## Al(C₂H₅)₂F* → Al(C₂H₅)F* + C₂H₅* on Al/Ir-terminated IrAl(110)
harmonic transition-state theory on optB88-vdW//rev-vdW-DF2 results
remark: the same calculation in rev-vdW-DF2 missed its lab check on barriers
log10 of the forward rate constant in s⁻¹ at 200 °C: 11.4
log10 of the forward rate constant in s⁻¹ at 300 °C: 11.7
log10 of the forward rate constant in s⁻¹ at 400 °C: 11.9
log10 of the backward rate constant in site⁻¹ s⁻¹ at 300 °C and unit coverages: 7.9
log₁₀ of the surface reaction probability per collision from the gas phase at 300 °C: 0.0

## reaction RuO(PhEt)* → Ru(PhEt)* + O* on Ru(10-11), PhEt: ethylbenzene
harmonic transition-state theory on RPBE//rev-vdW-DF2 results
log10 of the forward rate constant in s⁻¹ at 200 °C: 13.0
log10 of the forward rate constant in s⁻¹ at 300 °C: 13.1
log10 of the forward rate constant in s⁻¹ at 400 °C: 13.1
log10 of the backward rate constant in site⁻¹ s⁻¹ at 300 °C and unit coverages: 4.7

## scission of a ring bond in cyclo[CCCCCH(O)CH]*, yielding CCHCH(O)CCC*, on Mo(110)
harmonic transition-state theory on rev-vdW-DF2 results
remark: this method missed its lab check on barriers
log10 of the forward rate constant in s⁻¹ at 200 °C: 9.1
log10 of the forward rate constant in s⁻¹ at 300 °C: 9.9
log10 of the forward rate constant in s⁻¹ at 400 °C: 10.4
log10 of the reverse rate constant in s⁻¹ at 300 °C: 2.1

## the reaction CH3N(C)CH3* → N(CH3)2* + C* on Al/Rh-terminated RhAl(110)
harmonic transition-state theory on rev-vdW-DF2 results
remark: this method missed its lab check on barriers
log10 of the forward rate constant in s⁻¹ at 200 °C: -6.0
log10 of the forward rate constant in s⁻¹ at 300 °C: -2.7
log10 of the forward rate constant in s⁻¹ at 400 °C: -0.4
log10 of the backward rate constant in site⁻¹ s⁻¹ at 300 °C and unit coverages: 10.3